Compound	Symmetry	Case	Theory	Remark	Si-29 contact hyperfine constant [MHz]	²⁹Si dipolar hyperfine coupling T (A∥ = a_iso + 2T) [MHz]
4H-SiC	-	C-site B (B_C), 4H polytype, charge +1, spin 1, on the quasi-cubic site of C, about Cs symmetry, nucleus: Si with 3 C at 1.87 to 1.88 Å and 1 B at 2.01 Å, 2.01 Å from the atom with the most spin	r2SCAN on HSE06 geometries	the ground state is unsure; the isotropic part lacks core polarization	1.37	-6.85
diamond cubic Si	#227	N-O pair (Nᵢ–Oᵢ), charge 0, spin 1/2, about Cs symmetry, nucleus: Si with 1 O at 1.64 Å, 1 N at 1.74 Å and 2 Si at 2.32 to 2.33 Å, 2.94 Å from the atom with the most spin	HSE	this charge is never the stable one; the isotropic part lacks core polarization	-30.9	-2.07